- Sc$_{6}$IrAs$_{2}$(10-10) slab (space group P-62m, #189), thickness t = 19.0 Å: BEEF-vdW (remark: doubtful: it includes the strain energy of another functional's geometry) surface energy γ 0.9 J m-2
- ZrTiNb$_{2}$N$_{4}$(11-20) slab (space group P3m1, #156), thickness t = 4.5 Å: MS-B86bl WF 3.6 eV
- In$_{6}$AsSb$_{5}$ (space group P4mm, #99), Sn at the In position (next to 2 In and 8 Sb), 1 out of 12: r2SCAN meta-GGA (remark: doubtful) substitution energy 0.5 eV
- Sc$_{2}$InAlN$_{4}$ (space group P4/mmm, #123): EV93 hole effective mass m$_{h}$* harmonically averaged over directions 0.325 m_e